DFT results

rhombohedral Sb<sub>2</sub>Te<sub>3</sub> in R-3m, element: Sb
functional: DFT-r2SCAN
mean Sb 3d5/2 core-level shift due to screening: 0.24 eV